| Compound | Case | Theory | Remark | Minimum dE_f/dε over defect orientations for biaxial tensile strain in the (001) plane, charge state 0 [meV/%] | (dE_f/dε_∥)_max over orientations, (001) biaxial strain, tension positive, q = 0 [meV/%] | Rate of change of the formation energy with uniaxial-stress tensile strain along [110], q = 0, lowest value over orientations [meV/%] | Rate of change of the formation energy with uniaxial-stress tensile strain along [110], q = 0, highest value over orientations [meV/%] |
|---|---|---|---|---|---|---|---|
| MgO (magnesium oxide) | substitutional Sc impurity at the Mg site neighboring a substitutional F impurity at the O site, lowest-energy structure taken separately for each charge | DD-r2SCAN | the spin is unsure; the supercell may bias an open shell's anisotropy; not checked against measurements | -255 | -177 | -157 | -50 |